compound & case & method & remark & quadrupole coupling C_Q of ¹⁷O [MHz] & field-gradient asymmetry η \\
\hline
amorphous InGaZnO4 (cooled at 3 K/ps) & O atom (bonded to 3 In and 1 Zn; 3.68 Å from the defect) at interstitial H (charge -1; as a hydroxyl; nearest metals Ga at 2.3 Å, Zn at 2.5 Å, Zn at 2.6 Å, In at 3.0 Å and Zn at 3.1 Å) & r2SCAN & such values missed their lab check; a learned potential made the glass; it may ionize in a larger cell; metals trap two of the electrons, and in HSE06 such forms are almost never as stable as charge +1 & -2.03 & 0.82 \\